Calculated properties

Calculations on neutral Mg_Th in C15 Mg2Th (24-atom simulation cell) with r2SCAN+SOC yield a density of states within about 0.4 eV of the Fermi level of 0.883 states/eV per atom.

With BEEF-vdW, we obtain for Li_Pd (next to 2 Cu, 3 In and 7 Pd) in Pd4CuIn (space group C2/m) (1 out of 24) a density of states within about 0.4 eV of the Fermi level of 0.453 states/eV per atom.

Calculations on Sc5SiSe4 (space group I4/m) with HSE12s yield a density of states within about 0.4 eV of the Fermi level of 0.379 states/eV per atom.

Calculations on neutral Y_i in YScFe2CGe2 (space group Cm) (28-atom simulation cell) with vdW-DF3-opt1 yield a density of states within about 0.4 eV of the Fermi level of 0.584 states/eV per atom.

Calculations on Ti4Co7Ge6 (space group Im-3m) with PBEsol yield a density of states within about 0.4 eV of the Fermi level of 0.771 states/eV per atom.

With PBEsol, we obtain for a neutral Pd vacancy in Pt3Pd3GeSi2 (space group P3) (27-atom cell) a density of states within about 0.4 eV of the Fermi level of 0.223 states/eV per atom.

Calculations on Mg3HfCo8 (space group P3m1) with r2SCAN+rVV10 yield a density of states within about 0.4 eV of the Fermi level of 0.822 states/eV per atom, a spin polarisation near the Fermi level of -54.76 % and a largest spin moment on one atom of 1.863 μB.

Calculations on Ti substituting for In in AuIn2 (space group Fm-3m) (12.5% Ti) with HSE06 yield a density of states within about 0.4 eV of the Fermi level of 0.405 states/eV per atom, a spin polarisation near the Fermi level of 22.00 %, a net spin moment of the cell of 1.566 μB and a largest spin moment on one atom of 1.248 μB.

With HSEsol, we obtain for Ni_As (site 1 of 2) in Sc4As3Te (space group P63/mmc) (1 out of 18) a density of states within about 0.4 eV of the Fermi level of 0.288 states/eV per atom.

Calculations on Y8SbB18 (space group C2/c) (distant dopant pair) with HSE06 yield a density of states within about 0.4 eV of the Fermi level of 0.205 states/eV per atom.

With PBEsol, we obtain for TiWNi2Si2 (space group P21/m) a density of states within about 0.4 eV of the Fermi level of 0.621 states/eV per atom, a shear modulus (Hill average) of 104.6 GPa, a Young's modulus (Hill average) of 271.4 GPa, a Poisson's ratio (Hill average) of 0.298, a longitudinal speed of sound in a polycrystal of 6.388 km/s and a transverse speed of sound in a polycrystal of 3.428 km/s.

Calculations on neutral V_Ir (site 2 of 2) in Ir (space group C2/m) (27-atom simulation cell) with r²SCAN yield a density of states within about 0.4 eV of the Fermi level of 1.036 states/eV per atom.

Calculations on Ti5Tl3 (space group Cmmm) with r²SCAN yield a density of states within about 0.4 eV of the Fermi level of 0.893 states/eV per atom, a spin polarisation near the Fermi level of 7.10 % and a largest spin moment on one atom of 1.027 μB.

Calculations on a neutral Pt vacancy (next to 4 Au and 8 Pt) in Pt3Au (space group Pmmm) (32-atom cell) with r2SCAN+SOC yield a density of states within about 0.4 eV of the Fermi level of 1.095 states/eV per atom.

Calculations on a neutral Ru vacancy in Ru2RhAl3 (space group P-3m1) (36-atom cell) with r2SCAN+D3(BJ)-ATM yield a density of states within about 0.4 eV of the Fermi level of 0.441 states/eV per atom.

Calculations on Fe2RuIr8 (space group C2/m) with r²SCAN (remark: not the ground state) yield a density of states within about 0.4 eV of the Fermi level of 0.823 states/eV per atom, a spin polarisation near the Fermi level of -5.65 % and a largest spin moment on one atom of 3.011 μB.